First-principles data

Within WC, orthorhombic V2Pd3Au3 in Fmmm, no. 69 (remark: doubtful: it includes the strain energy of another functional's geometry) is found to have an E_f of -0.10 eV per atom. orthorhombic Mn2HfMoO8 in Cmmm, no. 65 was studied in HSE12s, where its maximum site-projected spin moment equals 3.633 μB. Within DFT-r2SCAN, rhombohedral YSc2Al2N5 in R3m, no. 160 is found to have a m_e* of 0.35 mₑ. orthorhombic AuPd2Sn2 in Pmma, no. 51 was studied in DFT-PBEsol, where its E_f equals -0.44 eV per atom. trigonal In3PAsSb in P3m1, no. 156 was studied in rev-vdW-DF2, where its volume equals 30.7 Å³ per atom. tetragonal Co2Pt2PdNi in P4mm, no. 99 was studied in PBEsol+SOC, where its net magnetic moment μ equals 0.89 μB per atom. Within rVV10, C16H11IO in P1 (remark: doubtful: the cell isn't fully relaxed) is found to have a theoretical E_gap of 1.96 eV. Within PET-OMAD-S (machine-learned potential), rhombohedral Pb4N2HCl in R-3m, no. 166 is found to have an E_f of 0.20 eV per atom. C40 chromium disilicide in P6222, no. 180 (under uniaxial strain of -1% in the [0001] direction) was studied in SevenNet-l3i5 (machine-learned potential), where its elastic strain energy equals 0.867 meV atom⁻¹ and its uniaxial stress σ (positive in tension) equals -2.345 GPa. Within DFT-PBEsol, monoclinic SnGe4S2Te3 in Cm, no. 8 is found to have a volume of 24.2 Å³ per atom. monoclinic C5Cl3BrOS in P21/c, no. 14 was studied in HSE06+D3, where its volume equals 21.5 Å³ per atom. Within HSEsol, Zr2IrGa3 in R-3m is found to have an average DOS within approximately ±0.2 eV of the Fermi level of 0.383 states/eV per atom.